We ran DFT-r2SCAN on AgGaCr2O8·2H2O (P-1) and found that its effective mass of electrons at an angle of 15° to [1−10] is 2.7 m_0, its electron m* at 18° relative to the a–b plane normal is 4.3 m_0 and its effective mass of electrons at an angle of 9° to [110] is 6.4 m_0. When Ca4S3Se (P4/mmm) is calculated with r2SCAN shifted to the HSE06 gap, the refractive index perpendicular to the c axis at 589 nm is 2.25 and the refractive index n_c at 589 nm is 2.24.